DFT results

| Crystal | Case | Functional | N↑ − N↓ in the atom's Voronoi cell [electrons] |
|---|---|---|---|
| 4H-silicon carbide | Si-site vanadium complexed with a C interstitial, 4H polytype, charge +2, spin 1/2, on the quasi-cubic site of Si, about Cs symmetry, nucleus: Si with 4 C at 1.87 to 1.90 Å, 4.09 Å from the atom with the most spin, mean of 2 alike | DD-PBE0 on HSE06 geometries | 0.013 |
| m-hafnia | Hf-site Sc complexed with Cu at an interstitial site, charge +1, spin 1/2, about C1 symmetry, nucleus: Hf with 7 O at 2.05 to 2.22 Å and 1 Cu at 2.59 Å, 2.59 Å from the atom with the most spin | DD-PBE0 on HSE06 geometries | -0.005 |